Relaxed structures from a DFT study of CH3 adsorbed on Al/Ni-terminated NiAl(110) precovered with 3.2 CH2CHCH2 per nm²

They can include metastable forms and reference structures, such as a clean host or a free molecule. Learned potentials proposed many of the starting structures, and made any amorphous part.

A slab (Al32C10H18Ni32), relaxed in rev-vdW-DF2 with the first 32 atoms held:
92
Lattice="9.9787 0 0 -3.3262 9.408 0 0 0 22.5" pbc="T T F"
Ni 0 0 6
Al 2.495 0 6
Ni 4.989 0 6
Al 7.484 0 6
Al -0.832 2.352 6
Ni 1.663 2.352 6
Al 4.158 2.352 6
Ni 6.652 2.352 6
Ni -1.663 4.704 6
Al 0.832 4.704 6
Ni 3.326 4.704 6
Al 5.821 4.704 6
Al -2.495 7.056 6
Ni 0 7.056 6
Al 2.495 7.056 6
Ni 4.989 7.056 6
Al 0.832 1.176 8.037
Ni 3.326 1.176 8.037
Al 5.821 1.176 8.037
Ni 8.316 1.176 8.037
Ni 0 3.528 8.037
Al 2.495 3.528 8.037
Ni 4.989 3.528 8.037
Al 7.484 3.528 8.037
Al -0.832 5.88 8.037
Ni 1.663 5.88 8.037
Al 4.158 5.88 8.037
Ni 6.653 5.88 8.037
Ni -1.663 8.232 8.037
Al 0.832 8.232 8.037
Ni 3.326 8.232 8.037
Al 5.821 8.232 8.037
Ni 9.965 0.009 10.027
Ni 1.666 2.337 10.049
Al 4.16 2.351 9.999
Ni 6.661 2.369 10.015
Al 0.811 4.656 10.037
Ni 8.298 4.723 10.022
Ni 0.002 7.036 10.021
Al -0.827 2.369 10.097
Ni 3.347 4.72 10.095
Al 5.823 4.723 10.1
Ni 4.987 7.035 10.149
Al -2.483 7.074 10.109
Al 2.527 7.074 10.1
Al -0.827 9.369 10.085
Ni 1.671 9.402 10.063
Al 4.166 9.406 10.086
Ni 1.625 5.793 11.909
Al 0.898 1.124 11.994
Ni 3.404 1.197 11.987
Al 5.916 1.159 12.007
Ni 4.985 3.405 12.014
Al 2.506 3.5 12.035
Al 7.439 3.561 12.031
Al -0.77 5.809 12.026
Al 5.818 8.286 12.032
Al 0.828 8.204 12.058
Ni 8.379 1.241 12.159
Al 4.207 5.81 12.207
Ni 6.751 5.911 12.173
Ni 3.307 8.284 12.234
Ni 0.065 3.472 12.274
Ni -1.635 8.215 12.332
C 3.656 2.703 13.713
H 3.603 1.649 14.063
H 4.635 3.103 14.065
C 3.48 6.12 14.139
C 8.502 1.59 14.16
C -0.186 2.28 14.182
H 2.417 5.838 14.248
C 6.994 6.273 14.17
C 3.662 7.581 14.214
C -2.553 7.676 14.237
C 2.593 8.507 14.197
H 2.893 3.255 14.297
C -0.016 3.68 14.322
H 0.698 1.65 14.374
C -1.205 8.091 14.358
H 1.597 8.127 14.453
H 6.66 8.422 14.486
H 6.104 0.112 14.568
H 7.686 2.208 14.565
H 7.742 5.596 14.604
H -0.47 7.327 14.636
H 4.634 7.938 14.567
H 8.513 0.616 14.668
H 0.934 4.057 14.706
H -0.882 4.254 14.666
H 6.027 6.091 14.651
H -0.994 9.085 14.759
H 4.088 5.545 14.855

A slab (Al32C10H18Ni32), relaxed in rev-vdW-DF2 with the first 32 atoms held:
92
Lattice="9.9787 0 0 -3.3262 9.408 0 0 0 22.5" pbc="T T F"
Ni 0 0 6
Al 2.495 0 6
Ni 4.989 0 6
Al 7.484 0 6
Al -0.832 2.352 6
Ni 1.663 2.352 6
Al 4.158 2.352 6
Ni 6.652 2.352 6
Ni -1.663 4.704 6
Al 0.832 4.704 6
Ni 3.326 4.704 6
Al 5.821 4.704 6
Al -2.495 7.056 6
Ni 0 7.056 6
Al 2.495 7.056 6
Ni 4.989 7.056 6
Al 0.832 1.176 8.037
Ni 3.326 1.176 8.037
Al 5.821 1.176 8.037
Ni 8.316 1.176 8.037
Ni 0 3.528 8.037
Al 2.495 3.528 8.037
Ni 4.989 3.528 8.037
Al 7.484 3.528 8.037
Al -0.832 5.88 8.037
Ni 1.663 5.88 8.037
Al 4.158 5.88 8.037
Ni 6.653 5.88 8.037
Ni -1.663 8.232 8.037
Al 0.832 8.232 8.037
Ni 3.326 8.232 8.037
Al 5.821 8.232 8.037
Ni 4.974 0.025 10.028
Ni 9.954 0.014 10.031
Ni 1.665 2.387 10.035
Al 4.138 2.372 10.002
Ni 6.659 2.354 10.015
Al 5.777 4.69 10.03
Al 2.482 0.001 10.078
Al 9.131 2.37 10.073
Ni -1.654 4.73 10.089
Al 0.78 4.68 10.056
Ni 3.306 4.726 10.091
Ni -0.051 7.037 10.117
Ni 4.938 7.038 10.103
Al -2.489 7.1 10.09
Al 2.495 7.102 10.077
Al 4.147 9.401 10.082
Ni 1.612 5.876 11.864
Ni 6.589 5.862 11.878
Al 0.843 1.187 11.96
Al 5.851 1.182 11.988
Ni 3.36 1.278 12.001
Ni 4.954 3.453 12.016
Al 7.392 3.582 12.029
Al 0.803 8.291 12.032
Al 5.793 8.26 12.039
Ni 8.295 1.222 12.102
Al 2.421 3.571 12.093
Ni -0.039 3.454 12.215
Ni -1.732 8.348 12.245
Ni 3.251 8.288 12.229
Al 4.149 5.844 12.257
Al -0.857 5.872 12.265
C 3.633 2.753 13.719
H 4.634 3.132 14.031
C 8.312 1.587 14.11
H 3.561 1.705 14.089
C 8.893 2.93 14.135
C 0.304 3.198 14.238
C 3.792 7.69 14.248
C -1.13 7.819 14.237
C 2.53 8.328 14.208
C -2.417 8.401 14.227
H 2.912 3.336 14.322
C 3.964 6.23 14.295
C -0.906 6.363 14.29
H 8.206 3.756 14.37
H 7.304 1.555 14.543
H 0.944 2.357 14.533
H 1.668 7.704 14.465
H 6.726 7.747 14.499
H 4.645 8.314 14.532
H -0.303 8.479 14.52
H 0.811 0.017 14.596
H 8.947 0.831 14.589
H 2.455 9.354 14.581
H 0.614 4.152 14.668
H 3.088 5.706 14.704
H -1.736 5.833 14.783
H 4.883 5.906 14.804
H 0.047 6.1 14.77

A slab (Al32C10H18Ni32), relaxed in rev-vdW-DF2 with the first 32 atoms held:
92
Lattice="9.9787 0 0 -3.3262 9.408 0 0 0 22.5" pbc="T T F"
Ni 0 0 6
Al 2.495 0 6
Ni 4.989 0 6
Al 7.484 0 6
Al -0.832 2.352 6
Ni 1.663 2.352 6
Al 4.158 2.352 6
Ni 6.652 2.352 6
Ni -1.663 4.704 6
Al 0.832 4.704 6
Ni 3.326 4.704 6
Al 5.821 4.704 6
Al -2.495 7.056 6
Ni 0 7.056 6
Al 2.495 7.056 6
Ni 4.989 7.056 6
Al 0.832 1.176 8.037
Ni 3.326 1.176 8.037
Al 5.821 1.176 8.037
Ni 8.316 1.176 8.037
Ni 0 3.528 8.037
Al 2.495 3.528 8.037
Ni 4.989 3.528 8.037
Al 7.484 3.528 8.037
Al -0.832 5.88 8.037
Ni 1.663 5.88 8.037
Al 4.158 5.88 8.037
Ni 6.653 5.88 8.037
Ni -1.663 8.232 8.037
Al 0.832 8.232 8.037
Ni 3.326 8.232 8.037
Al 5.821 8.232 8.037
Ni 0.015 0.016 10.018
Ni 4.993 0.02 10.005
Ni 1.694 2.345 10.032
Ni 6.672 2.329 10.04
Al 5.787 4.664 10.041
Al 2.504 7.082 10.039
Al -0.831 2.354 10.093
Al 4.171 2.37 10.088
Ni -1.656 4.719 10.09
Al 0.791 4.661 10.063
Ni 3.335 4.725 10.101
Ni -0.042 7.024 10.118
Ni 4.972 7.034 10.056
Al -2.47 7.089 10.075
Al -0.809 9.397 10.084
Al 4.176 9.4 10.071
Ni 1.627 5.887 11.87
Ni 6.61 5.859 11.864
Al 5.85 1.126 12.015
Al 0.883 1.157 11.977
Al 2.428 3.573 12.035
Al 7.418 3.551 12.019
Al 0.828 8.27 12.025
Al 5.839 8.254 12.007
Ni 3.389 1.239 12.123
Ni 3.327 8.234 12.078
Ni 8.291 1.19 12.156
Al 4.158 5.926 12.197
Ni -1.704 8.298 12.218
Ni -0.01 3.396 12.255
Ni 4.957 3.564 12.254
Al -0.833 5.83 12.261
C 3.661 6.885 13.998
C 3.757 1.505 14.116
H 3.322 7.952 14.066
C 8.413 1.468 14.173
C 8.954 2.824 14.191
C 3.985 2.953 14.163
C -1.098 7.724 14.222
C -2.29 8.476 14.217
C 0.358 3.144 14.275
C 5.254 3.566 14.3
C -1.052 6.258 14.285
H 3.107 3.58 14.384
H 8.249 3.635 14.422
H 4.613 0.934 14.513
H 2.867 6.303 14.492
H 6.765 7.966 14.517
H -0.17 8.261 14.456
H 1.085 0.106 14.553
H 9.079 0.715 14.608
H 2.844 1.188 14.637
H 7.417 1.381 14.623
H 1.034 2.333 14.567
H 6.08 2.932 14.636
H 4.581 6.832 14.606
H 0.635 4.111 14.695
H 5.3 4.592 14.671
H -1.992 5.825 14.66
H -0.192 5.888 14.86

A slab (Al32C10H18Ni32), relaxed in rev-vdW-DF2 with the first 32 atoms held:
92
Lattice="9.9787 0 0 -3.3262 9.408 0 0 0 22.5" pbc="T T F"
Ni 0 0 6
Al 2.495 0 6
Ni 4.989 0 6
Al 7.484 0 6
Al -0.832 2.352 6
Ni 1.663 2.352 6
Al 4.158 2.352 6
Ni 6.652 2.352 6
Ni -1.663 4.704 6
Al 0.832 4.704 6
Ni 3.326 4.704 6
Al 5.821 4.704 6
Al -2.495 7.056 6
Ni 0 7.056 6
Al 2.495 7.056 6
Ni 4.989 7.056 6
Al 0.832 1.176 8.037
Ni 3.326 1.176 8.037
Al 5.821 1.176 8.037
Ni 8.316 1.176 8.037
Ni 0 3.528 8.037
Al 2.495 3.528 8.037
Ni 4.989 3.528 8.037
Al 7.484 3.528 8.037
Al -0.832 5.88 8.037
Ni 1.663 5.88 8.037
Al 4.158 5.88 8.037
Ni 6.653 5.88 8.037
Ni -1.663 8.232 8.037
Al 0.832 8.232 8.037
Ni 3.326 8.232 8.037
Al 5.821 8.232 8.037
Al 2.506 0.047 10.039
Ni 5.013 0.018 10.019
Ni 9.972 0.005 9.984
Ni -0.035 7.053 10.034
Ni 4.963 7.059 10.042
Al 7.478 0.012 10.082
Al 4.112 2.334 10.059
Al 9.112 2.314 10.055
Ni 1.683 2.392 10.125
Ni 6.668 2.385 10.072
Al 0.814 4.733 10.06
Ni 3.285 4.705 10.076
Al 5.834 4.745 10.073
Al 7.462 7.015 10.05
Al 2.486 7.072 10.059
Ni 8.283 4.684 10.187
Ni -0.032 3.473 11.869
Ni 4.955 3.534 11.86
Ni -1.673 8.253 11.87
Al 0.793 1.15 12.033
Al 5.759 1.231 12.005
Ni 1.652 5.948 12.034
Al 5.868 8.231 11.966
Al 0.814 8.269 11.977
Al 4.127 5.913 12.066
Ni 3.293 8.273 12.119
Ni 3.311 1.112 12.24
Ni 8.298 1.073 12.227
Al -0.828 5.939 12.167
Ni 6.579 5.953 12.222
Al 7.472 3.494 12.271
Al 2.484 3.583 12.262
C 0.353 5.872 13.918
H 1.474 5.873 13.98
C 3.382 8.583 14.134
C 7.316 0.504 14.158
C 8.709 0.777 14.24
C 2.534 1.689 14.247
C 7.07 5.383 14.244
C 5.805 6.01 14.185
C 3.698 0.9 14.295
C 2.514 3.153 14.303
C 7.261 3.927 14.3
H 1.58 1.171 14.411
H 6.652 1.342 14.403
H 4.926 5.406 14.449
H 0.048 4.961 14.457
H -2.073 6.015 14.55
H 0.03 6.753 14.497
H 5.753 7.038 14.549
H 6.045 9.351 14.505
H 4.613 1.384 14.645
H 3.997 7.802 14.592
H 2.377 8.558 14.568
H 0.267 9.261 14.589
H 9.018 1.73 14.671
H 6.376 3.406 14.697
H 3.433 3.578 14.735
H 1.626 3.559 14.805
H 8.159 3.633 14.862

A slab (Al32C10H18Ni32), relaxed in rev-vdW-DF2 with the first 32 atoms held:
92
Lattice="9.9787 0 0 -3.3262 9.408 0 0 0 22.5" pbc="T T F"
Ni 0 0 6
Al 2.495 0 6
Ni 4.989 0 6
Al 7.484 0 6
Al -0.832 2.352 6
Ni 1.663 2.352 6
Al 4.158 2.352 6
Ni 6.652 2.352 6
Ni -1.663 4.704 6
Al 0.832 4.704 6
Ni 3.326 4.704 6
Al 5.821 4.704 6
Al -2.495 7.056 6
Ni 0 7.056 6
Al 2.495 7.056 6
Ni 4.989 7.056 6
Al 0.832 1.176 8.037
Ni 3.326 1.176 8.037
Al 5.821 1.176 8.037
Ni 8.316 1.176 8.037
Ni 0 3.528 8.037
Al 2.495 3.528 8.037
Ni 4.989 3.528 8.037
Al 7.484 3.528 8.037
Al -0.832 5.88 8.037
Ni 1.663 5.88 8.037
Al 4.158 5.88 8.037
Ni 6.653 5.88 8.037
Ni -1.663 8.232 8.037
Al 0.832 8.232 8.037
Ni 3.326 8.232 8.037
Al 5.821 8.232 8.037
Al 2.495 0.007 10.004
Ni 6.657 2.347 10.035
Ni 1.674 2.362 10
Ni -1.643 4.699 10.04
Ni 3.348 4.685 10.04
Al 2.475 7.013 10.037
Ni 1.655 9.397 10.019
Al 7.518 0.027 10.088
Al -0.818 2.34 10.077
Al 4.181 2.349 10.065
Al 0.847 4.715 10.084
Al 5.827 4.703 10.097
Al 7.468 7.041 10.123
Ni 0.012 7.06 10.081
Ni 5.004 7.07 10.104
Ni 6.633 9.358 10.171
Ni 3.286 8.201 11.891
Ni 3.299 1.161 12.013
Al 0.797 1.265 12.01
Al 2.53 3.475 12.014
Al 7.538 3.482 11.983
Al -0.899 5.922 12.024
Al 4.101 5.886 12.024
Ni -1.568 8.358 12.003
Al 5.81 1.161 12.053
Ni 0.064 3.603 12.126
Al 0.877 8.253 12.08
Ni 8.275 1.22 12.227
Ni 4.972 3.517 12.168
Ni 6.642 5.71 12.273
Ni 1.636 5.905 12.258
Al 5.851 8.159 12.257
C -0.359 8.964 13.752
H 3.034 0.601 14.12
C 0.451 3.862 14.114
H -1.352 8.573 14.073
C 8.927 0.646 14.22
C 7.744 1.411 14.237
C 5.144 3.832 14.18
C 5.691 5.187 14.209
C 0.687 5.311 14.166
C 7.077 5.491 14.284
C 1.964 5.905 14.303
H 0.391 8.395 14.337
C 5.629 8.585 14.276
H -0.115 1.171 14.448
H -0.185 5.941 14.396
H 6.819 0.908 14.541
H 1.306 3.291 14.511
H 4.994 5.998 14.452
H 7.809 2.449 14.57
H 5.812 3.075 14.606
H -0.46 3.548 14.643
H 4.152 3.743 14.638
H 7.749 4.674 14.568
H 2.784 5.259 14.63
H 4.673 8.169 14.631
H 7.368 6.456 14.7
H 2.038 6.93 14.671
H 6.462 8.199 14.88

A slab (Al32C9H15Ni32), relaxed in rev-vdW-DF2 with the first 32 atoms held:
88
Lattice="9.9787 0 0 -3.3262 9.408 0 0 0 22.5" pbc="T T F"
Ni 0 0 6
Al 2.495 0 6
Ni 4.989 0 6
Al 7.484 0 6
Al -0.832 2.352 6
Ni 1.663 2.352 6
Al 4.158 2.352 6
Ni 6.652 2.352 6
Ni -1.663 4.704 6
Al 0.832 4.704 6
Ni 3.326 4.704 6
Al 5.821 4.704 6
Al -2.495 7.056 6
Ni 0 7.056 6
Al 2.495 7.056 6
Ni 4.989 7.056 6
Al 0.832 1.176 8.037
Ni 3.326 1.176 8.037
Al 5.821 1.176 8.037
Ni 8.316 1.176 8.037
Ni 0 3.528 8.037
Al 2.495 3.528 8.037
Ni 4.989 3.528 8.037
Al 7.484 3.528 8.037
Al -0.832 5.88 8.037
Ni 1.663 5.88 8.037
Al 4.158 5.88 8.037
Ni 6.653 5.88 8.037
Ni -1.663 8.232 8.037
Al 0.832 8.232 8.037
Ni 3.326 8.232 8.037
Al 5.821 8.232 8.037
Ni 5.002 0.025 10.027
Ni 9.956 0.015 10.039
Ni 6.682 2.336 10.016
Ni 1.668 2.38 10.013
Al 4.156 2.369 9.995
Al 5.797 4.695 10.006
Al -0.834 2.369 10.079
Ni -1.647 4.723 10.088
Al 0.798 4.67 10.068
Ni 3.318 4.732 10.065
Ni -0.05 7.019 10.119
Ni 4.927 7.028 10.122
Al -2.495 7.091 10.09
Al 2.494 7.097 10.086
Al -0.841 9.387 10.054
Al 4.147 9.402 10.105
Ni 3.354 1.247 11.908
Ni 4.958 3.505 11.945
Ni 6.578 5.84 11.88
Ni 1.632 5.863 11.878
Al 0.883 1.188 11.968
Al 7.393 3.57 12.04
Al 0.815 8.287 12.023
Al 5.799 8.256 12.039
Al 5.79 1.237 12.083
Ni 8.309 1.237 12.107
Al 2.49 3.528 12.114
Ni -0.006 3.454 12.214
Ni -1.725 8.334 12.216
Ni 3.258 8.309 12.233
Al 4.148 5.807 12.329
Al -0.851 5.862 12.256
C 8.423 1.625 14.112
C -0.957 2.962 14.146
C 0.433 3.23 14.238
C -1.119 7.816 14.215
C -2.385 8.439 14.207
C 2.538 8.369 14.217
C 4.007 6.305 14.348
C -0.937 6.357 14.278
C 3.81 7.756 14.275
H 8.341 3.79 14.389
H 1.099 2.403 14.511
H 1.687 7.731 14.476
H 6.737 7.821 14.498
H 4.652 8.404 14.534
H -0.272 8.458 14.476
H 0.888 0.063 14.561
H 9.057 0.857 14.572
H 7.423 1.602 14.563
H 0.749 4.191 14.645
H 2.436 9.4 14.568
H -1.803 5.854 14.736
H 3.149 5.764 14.774
H 4.941 5.998 14.837
H -0.01 6.065 14.792
